Calculated properties

CdZnTe2 (P-4m2) by hybrid DFT (HSE06) → calculated band gap 1.73 eV
ScGeO (P4/nmm, no. 129) by DFT (r2SCAN) → formation energy -2.01 eV/atom